Calculated properties

At the rev-vdW-DF2//r²SCAN+rVV10 level, adsorbed CHF₃ on hydroxylated alpha-Al₂O₃(0001), 15.3 bridging OH/nm² (molecular adsorbate, areal density 0.73 nm⁻²) (remark: not checked against measurements) shows an E_slab+ads − E_slab − E_ads,free of -0.34 eV. According to RPBE-D3//r²SCAN+rVV10, VCl₄-adsorbed α-cristobalite SiO₂ (101) surface, 4.9 single silanol groups/nm² (molecular adsorbate, areal density 0.61 nm⁻²) (remark: the same calculation in r2SCAN+rVV10 missed its lab check) has an E_slab+ads − E_slab − E_ads,free of -0.44 eV. According to HSE06-D3//r²SCAN+rVV10, SiH₃(NiPr₂) adsorbate on a fluorinated m-HfO₂(1̄11) slab, 18.3 F atoms/nm² (molecular adsorbate, areal density 0.76 nm⁻²) (remark: not checked against measurements; the surface is metastable, as it has a lower form; a bond of the surface opens) has an E_slab+ads − E_slab − E_ads,free of -1.05 eV. At the RPBE-D3//r²SCAN+rVV10 level, AlCl₃ on the fully Si–Cl terminated Si(111) surface (molecular adsorbate, areal density 0.87 nm⁻²) (remark: not checked against measurements; counts from the monomer, though the vapour can be largely dimers) shows an E_slab+ads − E_slab − E_ads,free of -0.30 eV. According to RPBE//rev-vdW-DF2, CH₂CCHCCH on Mo(321) (remark: the same calculation in rev-vdW-DF2 missed its lab check) has a chemisorption or physisorption energy (negative if bound) of -4.48 eV and an E_form using CH₄ gas and H₂ gas as references of 5.17 eV. According to r²SCAN+rVV10, SiMe3(NMe2) adsorbed on Ru(0001), with a full layer of H in fcc hollows (molecular adsorbate, areal density 0.99 nm⁻²) (remark: not checked against measurements) has an E_slab+ads − E_slab − E_ads,free of -0.71 eV.